DFT results

HSE06 + SOC run on SnCdAg2S4 (I-42m), hole carriers finished: Seebeck coefficient at 300 K (doping 1e+18 per cm³) = 550 μV/K, Seebeck coefficient at 300 K (doping 1e+19 per cm³) = 354 μV/K, Seebeck coefficient at 300 K (doping 1e+20 per cm³) = 174 μV/K, Seebeck coefficient at 300 K (doping 1e+21 per cm³) = 66 μV/K
r2SCAN run on La3O4Br (Cmcm), at T = 300 K finished: lattice thermal conductivity (a) = 4.4 W/(m K), lattice thermal conductivity (b) = 2.0 W/(m K), lattice thermal conductivity (c) = 3.7 W/(m K)
r2SCAN run on Zn4SeS3 (R3m), at 600 K finished: lattice thermal conductivity (a) = 8.2 W/(m K), lattice thermal conductivity (b) = 8.2 W/(m K), lattice thermal conductivity (c) = 7.5 W/(m K)
r2SCAN run on Ca3Na2Si3O10 (C2/c) finished: static dielectric constant = 7